At the PBEsol level, Ca2Zn2Al (Immm, No. 71) shows a density of states within about 0.2 eV of the Fermi level of 0.475 states/eV per atom.
At the r2SCAN level, rock-salt TiN (Fm-3m) (+3.6% shear strain between [001] and [110]) shows an electron-phonon coupling constant λ of 0.753 and an electrons' mean free path at 300 K of 3.779 nm.
At the LDA level, Au2HgSiSe4 (I-42m, No. 121) shows a formation energy of -0.11 eV/atom.
At the LAK level, VAlC2 (P3m1, No. 156) shows a volume of 11.1 Å³/atom.
According to PET-OMat-S (machine-learned potential), HfSi3CGe3 (R3m, No. 160) has a volume of 20.1 Å³/atom.
According to HISS, AgZnVO4 (I-4, No. 82) (+1.6% biaxial strain in the (100) plane) has a computed smallest direct gap of 4.941 eV, an energy relative to the unstrained cell of 1.926 meV/atom and a mean in-plane stress, positive in tension of 1.250 GPa.
At the PBEsol level, ordered Cs0.75Rb0.25I (Cmmm, No. 65) shows a transverse speed of sound in a polycrystal of 1.099 km/s and an elastic Debye temperature of 96.75 K.
At the rev-vdW-DF2 level, InOCl (Pmmn) shows a volume of 19.8 Å³/atom.
According to ωB97X, NBrCl (P-1) (+2.4% biaxial strain in the (100) plane, other dimensions held) has a computed smallest direct gap of 8.156 eV.
At the PET-OMat-S (machine-learned potential) level, Sc4Ti4Si3Ge (I4mm) shows a volume of 18.3 Å³/atom.
At the PBEsol level, K2SnMg2Te4 (C2/m, No. 12) (on the lattice of Tl2SnMg2Te4) shows a lowest optical phonon at the zone centre (negative if imaginary) of 38.93 cm⁻¹.
At the PBEsol level, Cs2Ta2TeSSe4 (P1, No. 1) (on the lattice of Cs2V2TeSSe4) (remark: without LO-TO splitting) shows a highest zone-center phonon frequency of 394 cm-1.
According to AM05, WN (Cm) has a computed band gap of 0.00 eV.
At the PBEsol level, SrPdCd4 (P-6m2) (on the lattice of SrPdAg4) shows a density of states within about 0.2 eV of the Fermi level of 0.521 states/eV per atom, a Drude plasma energy (mean over directions) of 6.191 eV, a Drude plasma energy (in the basal plane) of 5.757 eV, a Drude plasma energy (along c) of 6.977 eV, a resistivity times mean free path, ρλ (mean over directions) of 10.99 10⁻¹⁶ Ω m² and a resistivity times mean free path, ρλ (in the basal plane) of 12.62 10⁻¹⁶ Ω m².
At the r2SCAN level, Ta2NbMo3 (R-3m, No. 166) (on the lattice of Hf2NbMo3) shows a phonon-limited resistivity at 300 K of 31.8 μΩ cm.
According to HISS, MgCd2HgTe4 (P-42m, No. 111) (at 2 GPa) has a lowest optical phonon at the zone centre (negative if imaginary) of 26.42 cm⁻¹.
At the RS-DDH level, Cs2Cd2SSe2 (C2/m, No. 12) shows a computed smallest direct gap of 2.878 eV.
According to HSE06, CaRhNiGa2 (I-4m2, No. 119) (remark: without LO-TO splitting) has a highest zone-center phonon frequency of 267 cm-1.
At the HSE06 level, Mn3PdPt2Ni6 (C2/m) (remark: doubtful: the cell isn't fully relaxed) shows a formation energy of -0.44 eV/atom.
At the HSE06 level, Ca4Sn6AlZn (P1) shows a formation energy of -0.41 eV/atom.
According to PBEsol, Ga2Al2Sb3P7 (Imm2, No. 44) has a density of 4.003 g/cm³, a mean distance to the nearest neighbour of 2.408 Å, a lattice constant a of 3.868 Å, a lattice constant b of 27.41 Å, a lattice constant c of 6.068 Å and a mean distance from the Sb site to its 4 nearest neighbours of 2.708 Å.
According to PET-MAD-S 1.6 (machine-learned potential), NiPdAg2O4 (P2/m, No. 10) (+2% biaxial strain in the (001) plane, other dimensions held) has a lowest optical phonon at the zone centre (negative if imaginary) of -91.93 cm⁻¹.
At the HSE06 level, Pb4CdS3Se2 (I4mm, No. 107) (+1.5% biaxial strain in the (110) plane) shows a lowest optical phonon at the zone centre (negative if imaginary) of -63.46 cm⁻¹.
At the WC level, IrAlCu6 (P4/mmm, No. 123) shows a density of states within about 0.2 eV of the Fermi level of 0.269 states/eV per atom.